Simulation summary

Calculations on the V_Y^0 defect (16-fold site) in Cu7Y3Zn2 in No. 12 (36-atom supercell) with r2SCAN yield a mean outward NN displacement Δr around the defect of -0.038 angstrom and a greatest distance moved by any host atom of 0.456 angstrom. Calculations on the Zr_Mg^0 defect in Mg2Pd3Zr3 in No. 193 (32-atom supercell) with r2SCAN yield a mean outward NN displacement Δr around the defect of 0.004 angstrom and a greatest distance moved by any host atom of 0.076 angstrom. Calculations on the V_Cl^0 defect (site 2 of 2) in Cl6In2KLa in No. 146 (30-atom supercell) with HSE06 yield a mean outward NN displacement Δr around the defect of -0.400 angstrom and a greatest distance moved by any host atom of 1.091 angstrom. With r2SCAN, we obtain for the As_P^0 defect in As2GaIn3P2 in No. 42 (32-atom supercell) a mean outward NN displacement Δr around the defect of 0.059 angstrom and a greatest distance moved by any host atom of 0.071 angstrom. Calculations on the Na_K^0 defect in KNa2 in No. 194 (36-atom supercell) with r2SCAN yield a mean outward NN displacement Δr around the defect of -0.067 angstrom and a greatest distance moved by any host atom of 0.076 angstrom. With r2SCAN, we obtain for the V_Au^0 defect (site 3 of 5) in Au5Ca4Si3 in No. 8 (36-atom supercell) a mean outward NN displacement Δr around the defect of -0.021 angstrom and a greatest distance moved by any host atom of 0.281 angstrom. With r2SCAN, we obtain for the Cs_Na^0 defect in Cs2NaO4V in No. 11 (32-atom supercell) a mean outward NN displacement Δr around the defect of 0.318 angstrom and a greatest distance moved by any host atom of 0.869 angstrom. Calculations on the V_H^0 defect (site 2 of 2) in CuH2O5Se in No. 2 (36-atom supercell) with PBEsol yield a mean outward NN displacement Δr around the defect of 0.523 angstrom and a greatest distance moved by any host atom of 0.849 angstrom. Calculations on the V_Cu^0 defect in Ag3Cu in No. 129 (32-atom supercell) with r2SCAN yield a mean outward NN displacement Δr around the defect of -0.077 angstrom and a greatest distance moved by any host atom of 0.200 angstrom. With r2SCAN, we obtain for the V_Sb^0 defect (site 1 of 7) in Ga7InPSb7 in No. 8 (32-atom supercell) a mean outward NN displacement Δr around the defect of -0.288 angstrom and a greatest distance moved by any host atom of 0.875 angstrom. With r2SCAN, we obtain for the V_Al^0 defect (10-fold site) in Al9Ru2Y3 in No. 71 (42-atom supercell) a mean outward NN displacement Δr around the defect of -0.038 angstrom and a greatest distance moved by any host atom of 0.283 angstrom. With r2SCAN, we obtain for the V_Ta^0 defect (site 3 of 3) in MoTa3 in No. 2 (32-atom supercell) (remark: doubtful: the result may have an error that comes from the set-up or the analysis) a mean outward NN displacement Δr around the defect of -0.042 angstrom. With r2SCAN, we obtain for the Rh_Mg^0 defect (site 1 of 2) in FeGeMg2Rh4 in No. 123 (32-atom supercell) a mean outward NN displacement Δr around the defect of 0.003 angstrom and a greatest distance moved by any host atom of 0.043 angstrom. Calculations on the V_Te^0 defect in Ge6SSe4Te in No. 156 (48-atom supercell) with r2SCAN yield a mean outward NN displacement Δr around the defect of -0.230 angstrom and a greatest distance moved by any host atom of 1.121 angstrom. With r2SCAN+D3(BJ), we obtain for the Hf_Ta^0 defect in Hf2S5TaTe in No. 156 (36-atom supercell) a mean outward NN displacement Δr around the defect of 0.046 angstrom and a greatest distance moved by any host atom of 0.048 angstrom. With r2SCAN, we obtain for the V_Sc^0 defect in LiPdScSn in No. 216 (32-atom supercell) a mean outward NN displacement Δr around the defect of -0.483 angstrom and a greatest distance moved by any host atom of 1.026 angstrom. Calculations on a neutral Sn vacancy in Al2SnTe in I-42d (32-atom cell) with r2SCAN yield a mean outward NN displacement Δr around the defect of -0.601 angstrom and a greatest distance moved by any host atom of 0.645 angstrom. With r2SCAN, we obtain for the V_Ba^0 defect in BaCu4Se3 in No. 63 (32-atom supercell) a mean outward NN displacement Δr around the defect of -0.007 angstrom and a greatest distance moved by any host atom of 0.150 angstrom. Calculations on the Al_Sb^0 defect in AlSb2Y6 in No. 189 (27-atom supercell) with r2SCAN yield a mean outward NN displacement Δr around the defect of -0.044 angstrom and a greatest distance moved by any host atom of 0.085 angstrom. With r2SCAN+D3(BJ), we obtain for the V_Sb^0 defect (site 1 of 2) in Sb2Se5Sn in No. 1 (32-atom supercell) a mean outward NN displacement Δr around the defect of -0.549 angstrom and a greatest distance moved by any host atom of 1.878 angstrom. Calculations on the V_S^0 defect (site 2 of 2) in HgMgS2 in No. 26 (32-atom supercell) with r2SCAN yield a mean outward NN displacement Δr around the defect of -0.237 angstrom and a greatest distance moved by any host atom of 0.801 angstrom. With r2SCAN, we obtain for the V_Ag^0 defect in Ag2BiNa4Sb in No. 38 (32-atom supercell) a mean outward NN displacement Δr around the defect of 0.034 angstrom and a greatest distance moved by any host atom of 0.110 angstrom. With PBEsol, we obtain for the V_Se^0 defect (site 2 of 2) in AuGaSe2 in No. 9 (32-atom supercell) a mean outward NN displacement Δr around the defect of -0.606 angstrom and a greatest distance moved by any host atom of 1.284 angstrom. With r2SCAN, we obtain for the Nb_Ta^0 defect (site 1 of 2) in HfN8Nb5Ta2 in No. 1 (32-atom supercell) a mean outward NN displacement Δr around the defect of 0.017 angstrom and a greatest distance moved by any host atom of 0.019 angstrom.